Calculated properties

lithium bismuthate (R-3c), ε_biax = -1% in the (0001) plane by MACE-MPA-0 (machine-learned potential) → total energy per atom referenced to zero strain 1.540 meV/atom, avg. in-plane stress (+ = tension) -1.987 GPa
CdIn₂SnO₆ (P-6m2) by LDA → volume per atom 13 Å³/atom